First-principles data

According to r2SCAN meta-GGA, tetragonal CoFe3Mn2 (P4/nmm) has a maximum magnetic moment on an individual atom of 3.70 μB, a spontaneous magnetization of 0.00 T, an abs((N_↑ − N_↓)/(N_↑ + N_↓)) at EF of 0.0 % and an E(lowest non-FM order) − E(FM) of -84 meV per magnetic atom.